Calculated properties

## ordered K0.5Li0.5CuTe (P-3m1, #164)
PBE results
atomic volume: 23.8 Å³/atom

## Pd5Sc (F-43m, #216)
PET-OMat-S (machine-learned potential) results
atomic volume: 16.7 Å³/atom

## PbCdPt2Ce2 (Cm, #8), +3% biaxial strain in the (001) plane
MACE-MPA-0 (machine-learned potential) results
atomic volume: 25.6 Å³/atom

## PbSn4S3Te2 (R3m, #160)
PBE results
atomic volume: 28.5 Å³/atom

## ordered In0.5Ga0.5As (P3m1, #156), at 6 GPa
revTPSS results
atomic volume: 23.6 Å³/atom

## tetragonal SrHfO3 (I4/mcm)
RPBE results
atomic volume: 14.3 Å³/atom

## WSnSe4 (P2/m, #10)
vdW-DF results
atomic volume: 27.6 Å³/atom

## B2AsSb (P3m1, #156)
PBEsol results
atomic volume: 15.8 Å³/atom